{"compound": "chlorine-terminated germanium (111) with one Ge-Cl bond per top-layer atom", "system": "etch step (*Ge)3GeCl + H2O(g) → (*Ge)2GeCl(OH) + *GeH (H2O breaking the Ge-Ge back bond), supercell cross-section 1.25 nm²", "method": "HSE06-D3(BJ)//r2SCAN+rVV10 with a ωB97M-V cluster correction", "remark": "not checked against measurements", "reactant adsorption energy (negative if bound) [eV]": -0.11, "reaction energy from separated reactants to product [eV]": 1.09}
{"compound": "bare W(110) surface", "system": "reaction ZrCp(NMe2)3 → C11H22N3Zr* + H* (by C-H scission; ZrCp(NMe2)3 = (cyclopentadienyl)tris(dimethylamido)zirconium), simulation cell cross-section 1.13 nm²", "method": "rev-vdW-DF2//r2SCAN+rVV10", "remark": "not checked against measurements", "final-state energy with products adsorbed, relative to reactants at infinite separation [eV]": -3.97}
{"compound": "amorphous In-Ga-Zn oxide (In:Ga:Zn = 1:3:6)", "system": "Ga atom (bonded to 4 O; 3.65 Å from the defect) at an O vacancy (charge +2; the missing O was bonded to 1 Ga and 3 Zn; nearest metals Zn at 2.2 Å, Ga at 2.5 Å, Zn at 2.6 Å, Zn at 2.7 Å and Zn at 3.4 Å)", "method": "DFT-r2SCAN", "remark": "not checked against measurements; a learned potential made the glass; without the cell's charged background, about 0.2 eV higher per unit of positive charge; with the core hole its sign may differ", "initial-state chemical shift of the Ga 1s binding energy from its mean in the defect-free film [eV]": 0.05, "initial-state ΔBE(Ga 1s) vs. the same atom without the defect [eV]": -0.11}
{"compound": "Al3Sc", "space_group": "Pm-3m", "system": "Ge_Al", "method": "RPBE + defect scattering theory", "remark": "not checked against measurements", "residual resistivity increase per at.% of defects, dilute limit [μΩ cm per at.%]": 1.84}
{"compound": "surface reaction cyclo[CCHCHCHCHCH]* → cyclo[CCCHCHCHCH]* + H* over the Al-terminated (100) plane of RuAl", "method": "harmonic transition-state theory on rev-vdW-DF2", "remark": "this method missed its lab check on barriers", "log10(k_f/s⁻¹) at 200 °C": 0.8, "log10(k_f/s⁻¹) at 300 °C": 2.8, "log10(k_f/s⁻¹) at 400 °C": 4.3, "log10 of the backward rate constant in site⁻¹ s⁻¹ at 300 °C and unit coverages": 4.9}
{"compound": "bare Pt(111) surface", "system": "reaction MoCl5 → MoCl4* + Cl* at a full inhibitor layer of bis(dimethylamino)dimethylsilane (bound by SiMe2(NMe2)2 → SiC6H17N2* + ½ H2; 1.2 per nm²), simulation cell cross-section 1.67 nm²", "method": "r2SCAN+rVV10", "QTAIM charge of the reacting Mo atom at the transition state [e]": 1.70, "QTAIM charge of the reacting Cl atom at the transition state [e]": -0.47}
{"compound": "Mo(110) with half a monolayer of O adsorbed at three-fold hollows in a (2×1) pattern", "system": "O atom (bonded to H and O; donating an H bond to O) of intact adsorbed H2O2, coverage 0.89 × 10¹⁴ cm⁻²", "method": "r2SCAN+rVV10", "remark": "at best metastable, as a reacted form is lower", "O–H bond length [Å]": 0.98, "r(O-O) [Å]": 1.47, "H···A contact length of the donated hydrogen bond (A = O) [Å]": 2.17, "z coordinate relative to the highest non-hydrogen atom of the slab without adsorbate [Å]": 1.3}
{"compound": "inward diffusion of O at the Al/Rh-terminated RhAl(110) surface", "system": "the most weakly bound atom of an adsorbed layer of 5.3 O atoms/nm² (4 per cell), with the others left on the surface, from its most stable site on the surface to that up to 2.15 Å deep", "method": "r2SCAN+rVV10 on rescaled rev-vdW-DF2 geometries", "remark": "not checked against measurements", "overall classical barrier height (ZPE excluded) [eV]": 2.48}
{"compound": "amorphous HfO2 surface with an initial OH density of 6.7 nm⁻², after uptake of 5.0 HF nm⁻²", "system": "reaction HF(g) → HF(surface, split or whole), 1.20 nm^2 surface supercell", "method": "HSE06//r2SCAN+rVV10", "remark": "not checked against measurements; a rebuilt layer, which a real surface needn't reach; one patch of a glass that a learned potential made", "average reaction energy from zero to this coverage [eV]": -1.19, "coverage-averaged reaction energy, 3.3 nm⁻² → this coverage [eV]": -1.05}
{"compound": "glassy InGaZnO4", "system": "Zn atom (bonded to 5 O; 3.17 Å from the defect) at an O vacancy holding one H (charge -1; as H on metal; the missing O was bonded to 2 Ga and 1 Zn; nearest metals Zn at 1.6 Å, Ga at 1.8 Å, Ga at 1.9 Å, Zn at 3.2 Å and In at 3.3 Å)", "method": "DFT-r2SCAN", "remark": "not checked against measurements; a learned potential made the glass; it may ionize in a larger cell; metals trap two of the electrons, and in HSE06 such forms are almost never as stable as charge +1; without the cell's charged background, about 0.2 eV higher per unit of positive charge; with the core hole its sign may differ", "initial-state chemical shift of the Zn 1s binding energy from its mean in the defect-free film [eV]": -0.17, "initial-state ΔBE(Zn 1s) vs. the same atom without the defect [eV]": -0.01}
{"compound": "SiH3OH* → SiH2OH* + H* on the Si-terminated Mo3Si(110) surface", "method": "RPBE//rev-vdW-DF2", "remark": "no saddle was found on the path; the top lies below the separated reactants or products", "energy barrier of the proposed pathway from the adsorbed reactant [eV]": 0.20, "top of the proposed energy profile, with the gas-phase reactant as the zero of energy [eV]": -0.76}
{"compound": "shorted metal-ferroelectric-metal structure of Pca2_1 Hf0.5Zr0.5O2(001) with Mo(110) as top and bottom electrodes", "system": "8 cation planes thick, ordered alloy, bcc Mo strained to fit the film, abrupt single-domain model, polarization counted from cubic fluorite, with 1/2 F added for each outermost cation at its top interface, at the top electrode", "method": "PBEsol on r2SCAN+rVV10 geometries", "remark": "the same calculation in r2SCAN+rVV10 missed its lab check; includes any change in the interface's bonding", "change in electron barrier height on polarisation reversal (pointing away from the electrode minus towards it) [eV]": -0.32}
{"compound": "a 4-atom Al cluster on α-cristobalite SiO2(101) with 4.9 F per nm²", "system": "unreacted with the surface", "method": "rev-vdW-DF2", "remark": "the same calculation in r2SCAN+rVV10 missed its lab check; rests on an intact structure that is metastable against reacting with the surface", "energy of the heaped or upright form less the flat-lying form [eV]": 0.03}
{"compound": "amorphous In-Ga-Zn-O (In:Ga:Zn = 1:1:2)", "system": "Ga atom (bonded to 4 O at 1.80 to 1.91 Å), sample 4, generated by quenching, no defect introduced", "method": "LAK on r2SCAN geometries", "remark": "such values missed their lab check; a learned potential made the glass", "⁷¹Ga QCC (C_Q) [MHz]": 18.6}
{"compound": "interstitial oxygen near the interfaces of a HfO2/SiO2 bilayer dielectric on Si(110)", "system": "0.7 Å into the amorphous SiO2 from interface 3, the second interface of SiO2 with HfO2, bonded to 1 Hf + 1 O at charge 0, bonded to 3 Hf at charge -2", "method": "DFT-r2SCAN", "remark": "one site in one model; one charge is only metastable; a lower state of another sort isn't counted; the defect moves or rebonds away from this site; its depth differs with its charge; the same calculation in HSE06 missed its lab check", "0/-2 trap level above the silicon valence band edge [eV]": -1.60, "-1/-2 trap level above the silicon valence band edge [eV]": -1.63}
{"compound": "parallel bilayer of PtS2 sliding from AbC AbC to AbC BcA stacking", "system": "stacking written from the bottom layer up, anion sites capitalized", "method": "rev-vdW-DF2", "remark": "not checked against measurements", "in-plane lattice parameter a constrained to the monolayer value [Å]": 3.547}
{"compound": "free pair of neutral hydrogen and rhenium atoms", "system": "pair energy minus the sum of the isolated-atom energies, lowest state found", "method": "scalar-relativistic PBE0", "remark": "not checked against measurements", "interatomic potential at 0.3 Å [eV]": 504.1, "interatomic potential at 0.35 Å [eV]": 346.8, "interatomic potential at 0.4 Å [eV]": 246.4}
{"compound": "reaction Hf(N(CH3)2)4(NH)* → Hf(N(CH3)2)4* + NH* on Hf/N-terminated HfN(100)", "method": "rev-vdW-DF2", "remark": "the program warned about an electronic state", "stretched Hf-N bond length in the TS geometry (bond breaking) [Å]": 3.58, "imaginary frequency of the transition state (magnitude, rigid slab) [cm-1]": 164, "total net Bader charge of the adsorbed species in the TS geometry [e]": -1.57, "ΔZPE‡ (forward) [eV]": -0.02}
{"compound": "protolysis reaction Al(CH3)3(g) + CH3CH(CH3)OH(g) → Al(CH3CH(CH3)O)(CH3)2(g) + CH4(g)", "method": "ωB97M-V//ωB97X-D3(BJ)", "enthalpy of reaction at 298 K [kJ mol⁻¹]": -146.7, "Gibbs free energy change for the reaction at 100 °C and 1 bar [kJ mol⁻¹]": -137.3, "Gibbs free energy change for the reaction at 200 °C and 1 bar [kJ mol⁻¹]": -134.0, "Gibbs free energy change for the reaction at 300 °C and 1 bar [kJ mol⁻¹]": -130.5, "Gibbs free energy change for the reaction at 400 °C and 1 bar [kJ mol⁻¹]": -126.9}
{"compound": "bulk crystalline NiCl2", "space_group": "R-3m", "system": "etch reaction NiCl2(s) + dmpe(g) → NiCl2(dmpe)(g) (dmpe = 1,2-bis(dimethylphosphino)ethane)", "method": "rev-vdW-DF2//r2SCAN+rVV10", "remark": "only r2SCAN+rVV10 has a lab check's verdict; another spin state is close in energy", "total reaction energy per atom removed [eV]": -1.24}
{"compound": "N_S in freestanding 1L MoS2 (2H phase, biaxial strain ε = +2%)", "method": "DFT-HSE06", "preferred charge state when the Fermi level lies at the middle of the band gap [e]": 0.00, "maximum stable charge state [e]": 0.00, "minimum stable charge state [e]": -1}
{"compound": "MgO", "space_group": "Fm-3m", "system": "H_i-H_i complex, charge +1, spin 1/2, about D2h symmetry", "method": "DD-PBE0 on HSE06 geometries", "remark": "this charge is never the stable one", "total spin-up minus spin-down population of the H atoms [electrons]": 0.40, "total spin-up minus spin-down population of the Mg atoms [electrons]": 0.06, "total spin-up minus spin-down population of the O atoms [electrons]": 0.54}
{"compound": "isolated slab of 5 cation layers cleaved from bulk brookite TiO2 parallel to (111)", "system": "indices defined for lattice constants 9.2, 5.4, 5.1 Å, nothing adsorbed", "method": "PBEsol on r2SCAN+rVV10 geometries", "remark": "not checked against measurements; these methods wrongly put other TiO2 phases below rutile", "relative energy with respect to the bulk rutile phase (P42/mnm) [meV per cation]": 164.2, "total energy of the uncleaved crystal relative to that of bulk rutile (space group P42/mnm) [meV per cation]": -41.9}
{"compound": "amorphous indium-gallium oxide (3:1 In:Ga)", "system": "Ga atom (bonded to 5 O; 3.84 Å from the defect) at an O vacancy (charge +2; the missing O was bonded to 3 In and 1 Ga; nearest metals Ga at 1.9 Å, In at 2.3 Å, In at 2.5 Å, In at 2.5 Å and In at 3.4 Å)", "method": "DFT-r2SCAN", "remark": "not checked against measurements; a learned potential made the glass; includes a lasting rearrangement of the glass; without the cell's charged background, about 0.2 eV higher per unit of positive charge; with the core hole its sign may differ", "initial-state chemical shift of the Ga 1s binding energy from its mean in the defect-free film [eV]": 0.24, "initial-state ΔBE(Ga 1s) vs. the same atom without the defect [eV]": 0.25}
{"compound": "diamond cubic Si", "space_group": "Fd-3m", "system": "Nb on Si's site, charge -1, 2 unpaired electrons, no free-carrier scattering, 1e20 defects/cm³", "method": "HSE06 (partly with r2SCAN force constants) + T-matrix and Boltzmann transport", "remark": "the same calculation in r2SCAN missed its lab check on dopants that give free carriers; leaves out scattering by the defect's spin or reorientation; from a small supercell, whose images affect the defect strongly", "relative reduction in κ_ph (300 K) [%]": 59, "increase in thermal resistivity at 300 K [m K/kW]": 8.4}
{"compound": "ZrCl4 adsorbed on Ru(0001), with a quarter layer of O in hcp hollows (2×2)", "system": "coverage 0.99 per nm², intact", "method": "r2SCAN+rVV10", "deformation energy of the substrate [eV]": 0.55, "ΔE_def of the adsorbate [eV]": 2.00, "interaction energy of the deformed adsorbate and surface [eV]": -5.43, "non-local dispersion part of the adsorption energy [eV]": -0.83, "change in zero-point energy upon adsorption [eV]": 0.02, "ω_max of the adsorbate (harmonic) [cm-1]": 521}
{"compound": "H-occupied O vacancy in amorphous In-Ga oxide with In:Ga = 1:5", "system": "mean over 11 sites with 3 Ga around the site, Fermi level at the conduction band minimum, against ½O2 and ½H2", "method": "DFT-HSE06", "remark": "a learned potential made the glass; not checked against measurements", "charged-state formation energy (q = +1) [eV]": 3.76}
{"compound": "system of two uncharged F atoms in free space", "system": "pair energy minus the sum of the isolated-atom energies, lowest state found", "method": "scalar-relativistic MP2", "remark": "not checked against measurements", "interatomic potential at 0.8 Å [eV]": 28.32, "interatomic potential at 0.9 Å [eV]": 13.41, "interatomic potential at 1 Å [eV]": 5.462, "interatomic potential at 1.1 Å [eV]": 1.317, "interatomic potential at 1.2 Å [eV]": -0.727, "interatomic potential at 1.3 Å [eV]": -1.593}
{"compound": "polar orthorhombic (Pca21) Hf0.5Zr0.5O2 with Se on 3.12% of the anion sites", "system": "fully relaxed, single Hf16Zr16O62Se2 SQS", "method": "DFT-HSE06", "remark": "not checked against measurements", "calculated bandgap (counting any defect levels) [eV]": 3.33}
{"compound": "a shorted capacitor of wurtzite ZnO (0001) between N-ended TaN(111) electrodes", "system": "8 cation planes thick, rock-salt TaN strained to fit the film, abrupt single-domain model", "method": "RPBE on r2SCAN+rVV10 geometries", "remark": "the same calculation in r2SCAN+rVV10 missed its lab check; an electrode reconstructed; sensitive to the k-mesh; carriers spilled into the film in r2SCAN+rVV10, so barriers and fields reflect a pinned band edge, not the interface; includes any change in the interface's bonding", "change in electron barrier height on polarisation reversal (pointing away from the electrode minus towards it) [eV]": -0.65}
{"compound": "an isolated pair of neutral Cu and Pd atoms", "system": "lowest electronic state found", "method": "scalar-relativistic r2SCAN", "energy of the HOMO with the atoms 0.3 Å apart [eV]": -5.20, "energy of the HOMO with the atoms 0.35 Å apart [eV]": -4.17, "energy of the HOMO with the atoms 0.4 Å apart [eV]": -5.57, "energy of the HOMO with the atoms 0.45 Å apart [eV]": -4.88, "energy of the HOMO with the atoms 0.5 Å apart [eV]": -5.10, "energy of the HOMO with the atoms 0.6 Å apart [eV]": -5.00}
{"compound": "nonpolar orthorhombic Pbcn HfO2 co-doped with 6.25 cat.% Al and 6.25 cat.% Sc and charge-compensated by vacancies on 3.12% of the oxygen sites", "system": "fully relaxed, single Hf28Al2Sc2O62 SQS", "method": "HSE06 on r2SCAN+rVV10 geometries", "remark": "not checked against measurements", "calculated bandgap (counting any defect levels) [eV]": 5.74}